## HfZrTi2O8 [No. 21]
PBEsol results
maximum phonon frequency at Γ (simulation cell): 843.4 cm-1

## Zn5Se3Te2 [No. 44]
PET-MAD-S 1.6 (machine-learned potential) results
E_f: -0.7 eV/atom

## SnGeSTe [No. 160], (11-20) slab, film thickness 8.3 Å
HSE06 results
CBM depth below vacuum: 3.9 eV

## HfZrC2 [No. 166], (11-20) slab, film thickness 6.6 Å
PBE results
mean nearest-neighbour distance: 2.172 Å
distance between the top and bottom atomic planes of the slab: 4.726 Å
shortest interatomic distance d_min: 2.156 Å

## dinickel boride [No. 140], (101) slab, film thickness 8.0 Å
PBE results
average DOS within approximately ±0.2 eV of the Fermi level: 0.617 states/eV per atom

## MgTiB4 [P6/mmm], (11-20) surface, 7.5 Å film
LDA results
mean nearest-neighbour distance: 1.900 Å
distance between the top and bottom atomic planes of the slab: 6.414 Å
shortest interatomic distance d_min: 1.588 Å

## SrSi2 [P-3m1], Sb substituting for Si, 1 in 18
PBEsol results
substitution energy E_sub: 0.5 eV

## W2Mo2S7Se [No. 156], vanadium dopant on a Mo site (next to 3 S and 3 Se), V doping level: 16.7%
optB86b-vdW+U results
remark: doubtful
net spin magnetization integrated over the cell: 0.239 Bohr magnetons
maximum local spin moment: 0.277 Bohr magnetons